First-principles data

When BaLuP2O8 [P-3m1] (ε_biax = +2% in the (0001) plane) is calculated with r²SCAN+D4, the DOS within ~0.4 eV of EF is 0.801 states/eV per atom, the strain energy per atom is 6.070 meV atom⁻¹ and the direction-averaged in-plane stress σip (positive for tension) is 3.059 GPa.

When TaNbCN [P21/m] is calculated with BLYP, the DOS within ~0.4 eV of EF is 0.306 states/eV per atom.

Experiment gives unstrained MnB2 (P6/mmm) an ordered moment of 2.6 μB (for Mn, 77 K). When MnB2 [P6/mmm] (-1.2% strain applied along the [0001] axis) is calculated with DFT-HSE06, the DOS within ~0.4 eV of EF is 0.066 states/eV per atom and the maximum atom-resolved spin moment is 3.226 μ_B.

We ran r²SCAN+SOC on Au9CuAg2 [Cmmm] (under 4 GPa pressure) and found that its DOS within ~0.4 eV of EF is 0.265 states/eV per atom.

When WHf3O8 [Immm] is calculated with DFT-r2SCAN, the DOS within ~0.4 eV of EF is 0.502 states/eV per atom.

We ran SOGGA on Mg4La2NdAg4 [Immm] and found that its DOS within ~0.4 eV of EF is 1.294 states/eV per atom, its spin polarisation near the Fermi level is 42.03 % and its maximum atom-resolved spin moment is 3.248 μ_B.

We ran WC on Ta2RuCo [P4/mmm] and found that its DOS within ~0.4 eV of EF is 0.937 states/eV per atom and its maximum atom-resolved spin moment is 1.173 μ_B.

When TaWNb2S8 [P3m1] is calculated with DFT (LDA), the DOS within ~0.4 eV of EF is 0.523 states/eV per atom.

We ran DFT-PBEsol on Ca3FeNb2O9 [P-3m1] and found that its DOS within ~0.4 eV of EF is 0.160 states/eV per atom, its spin polarisation near the Fermi level is -86.24 % and its maximum atom-resolved spin moment is 3.567 μ_B.

We ran optB86b-vdW on W2TiMoTe8 [P3m1] and found that its DOS within ~0.4 eV of EF is 0.308 states/eV per atom.

When BaFeO2H [P4/mmm] (up-up-down spin configuration) is calculated with DFT-r2SCAN, the DOS within ~0.4 eV of EF is 0.276 states/eV per atom, the spin polarisation near the Fermi level is -15.50 % and the maximum atom-resolved spin moment is 3.655 μ_B.

In experiments on unstrained MnN (θ, tetragonally distorted rocksalt, I4/mmm), the ordered moment is 3.3 μB (for Mn, 298 K, neutron powder diffraction). We ran mBEEF on MnN [I4/mmm] (-1% biaxial strain in the (100) plane) and found that its DOS within ~0.4 eV of EF is 0.302 states/eV per atom and its maximum atom-resolved spin moment is 3.411 μ_B.

When Zr2ScFe2Cu [I4mm] (biaxially strained by +3.6% in the (110) plane, cell otherwise fixed) is calculated with DFT-PBEsol, the DOS within ~0.4 eV of EF is 0.798 states/eV per atom, the strain energy per atom is 36.47 meV atom⁻¹ and the direction-averaged in-plane stress σip (positive for tension) is 9.905 GPa.

When AgFe4MnSe8 [F-43m] is calculated with DFT-HSE06 (remark: not the ground state), the DOS within ~0.4 eV of EF is 0.301 states/eV per atom, the spin polarisation near the Fermi level is 98.74 % and the maximum atom-resolved spin moment is 4.384 μ_B.

When Hf4ZrS9Te [P3m1] (biaxially strained by +1% in the (0001) plane, cell otherwise fixed) is calculated with rev-vdW-DF2, the DOS within ~0.4 eV of EF is 0.196 states/eV per atom, the strain energy per atom is 2.095 meV atom⁻¹ and the direction-averaged in-plane stress σip (positive for tension) is 1.441 GPa.

We ran DFT-PBEsol on Y3Cu3AlIn2 [Ama2] and found that its DOS within ~0.4 eV of EF is 0.532 states/eV per atom and its relative energy taking the Amm2 atomic ordering with 67% unlike-species pairs as zero is 4.531 meV atom⁻¹.